{"compound": "Cd3 Mg1 S1 Se1 Te2", "space_group": "Pmm2", "method": "LAK", "remark": "doubtful: it includes the strain energy of another functional's geometry", "mixing enthalpy with respect to Pmm2 Cd4SSeTe2 and Pmm2 Mg4SSeTe2 [meV atom⁻¹]": -5.794}
{"compound": "Cd1 Mg3 S1 Se1 Te2", "space_group": "Pmm2", "method": "LAK", "remark": "doubtful: it includes the strain energy of another functional's geometry", "mixing enthalpy with respect to Pmm2 Cd4SSeTe2 and Pmm2 Mg4SSeTe2 [meV atom⁻¹]": 3.861}